Computed values

Compound, Space group, Case, Theory, Remark, Result
C16H12O2, P21, -, r2SCAN+D3(BJ)-ATM, doubtful, effective mass of electrons 4.57 m_e
CrZr4C2N3, I4mm, -, MACE-MPA-0 (machine-learned potential), not the ground state, min. optical phonon freq. at Γ (imag. as negative) -140.4 cm⁻¹
Zr4B2SbS, P-6m2, -, PBEsol, -, V/N 17.2 Å³/atom
Ag3SnF7, R3m, -, PET-MAD-S 1.6 (machine-learned potential), without LO-TO splitting, highest Γ-point phonon frequency 514 cm⁻¹
RuSe4, C2/m, +3% biaxial strain in the (001) plane, rev-vdW-DF2, -, N(E) within ~0.2 eV of E_F 0.290 states/eV per atom; strain energy 16.23 meV atom⁻¹; mean in-plane stress σ_∥ (positive = tensile) 3.989 GPa
Pt2SrB2, Fddd, -, PET-OMat-S (machine-learned potential), -, min. optical phonon freq. at Γ (imag. as negative) 45.27 cm⁻¹
Hf3Si4C2Ge5, R3m, -, PET-OMAD-S (machine-learned potential), -, V/N 18.4 Å³/atom
CuSc5Se6S2, R3m, -, rVV10, -, calculated band gap E_g 0.92 eV
CO2 (carbon dioxide), Pnma, -, MGGAC, -, direction-averaged hole mass m_h (harmonic mean) 4.284 m_e
In4GaP3As2, Imm2, -, HSE06, -, a-axis lattice constant 4.150 angstrom; b 20.84 angstrom; lattice constant c 5.869 angstrom; calculated density 5.049 g/cm3; nearest-neighbor distance averaged over all atoms 2.499 angstrom; shortest Ga–neighbor distance in the first coordination shell 2.378 angstrom
Sn2CuAu2Ni, Immm, -, PET-OMat-S (machine-learned potential), -, bulk elastic modulus 96 GPa
PbWSSe3, Pm, -, r2SCAN+rVV10, -, calculated density 7.386 g/cm3; nearest-neighbor distance averaged over all atoms 2.504 angstrom; a-axis lattice constant 5.798 angstrom; b 3.577 angstrom; lattice constant c 7.168 angstrom; β (conventional cell) 93.44 deg
bixbyite In2O3, Ia-3, -1.5% biaxial strain in the (111) plane, PBEsol, -, strain energy 4.768 meV atom⁻¹; mean in-plane stress σ_∥ (positive = tensile) -3.777 GPa
PdMn2Zr3, P4/mmm, -, r²SCAN, "doubtful: the average over energy may be far from the value at the Fermi level itself, and can even change the other way", N(E) within ~0.2 eV of E_F 0.356 states/eV per atom
Sr2Ca2SiGe, P-4m2, -, r²SCAN, doubtful, direction-averaged hole mass m_h (harmonic mean) 0.634 m_e
Ta5Ti2, R-3m, +1% uniaxial strain along [11-20], PBEsol, -, N(E) within ~0.2 eV of E_F 1.648 states/eV per atom; strain energy 0.788 meV atom⁻¹; applied uniaxial stress (σ > 0 for tension) 1.466 GPa
Sn4CoFe, I422, -, r²SCAN, -, N(E) within ~0.2 eV of E_F 0.514 states/eV per atom; spin polarisation in the vicinity of the Fermi level -12.49 %; highest spin moment of any atom 2.406 μ_B
CS2, Cmce, +1.5% biaxial strain in the (010) plane, DSH, -, "calculated direct gap E_g,dir 6.059 eV"
GaPd8Ni2, C2/m, spins ferromagnetic, PBEsol, -, magnetic moment 0.25 μB/atom
Pd7Co, Fm-3m, on the lattice of CoFe7, r²SCAN, -, N(E) within ~0.2 eV of E_F 0.922 states/eV per atom; spin polarisation in the vicinity of the Fermi level -40.08 %; G_VRH 139.4 GPa; E_VRH 381.4 GPa; c11 580.7 GPa; c12 431.4 GPa
KCdCrBr6, P312, -0.5% biaxial strain in the (0001) plane, HSE06, -, out-of-plane strain ε_⊥ for the (0001) orientation 0.724 %
SbS2, C2/m, -1.5% biaxial strain in the (001) plane, r2SCAN+D3(BJ), -, longest center-to-vertex distance in the S coordination polyhedron 2.718 angstrom; out-of-plane strain ε_⊥ for the (001) orientation 2.121 %
AlCuPt2, P4/mmm, -, r²SCAN, -, V/N 13.8 Å³/atom
AlCo4Mn2Ge, P4/mmm, -, r2SCAN+rVV10, -, calculated band gap E_g 0.00 eV
BiBaSe2F, P4/nmm, +0.5% uniaxial strain along [110], GW (G0W0@r2SCAN), -, "calculated direct gap E_g,dir 1.132 eV"
CuHg6, R-3m, -, HSE06, -, N(E) within ~0.2 eV of E_F 0.245 states/eV per atom
CrTa4NbC6, P2/m, -, MS1, doubtful: it includes the strain energy of another functional's geometry, formation energy from the elements -0.40 eV atom⁻¹
HgBrI, Cmc21, at 4 GPa, LDA, -, V/N 27.4 Å³/atom
Ba2ZnSbBi, Cmc21, -, HSE06, -, calculated band gap E_g 0.55 eV
GaIn3P4, I-42m, on the lattice of In3GaAs4, PET-OMat-S+D3(BJ) (machine-learned potential), -, bulk elastic modulus 36 GPa
CdHgMgS3, P3m1, -, PBEsol, -, formation energy from the elements -0.73 eV atom⁻¹
beta-tellurium(IV) oxide, Pbca, -, AK13, -, effective mass of electrons 0.70 m_e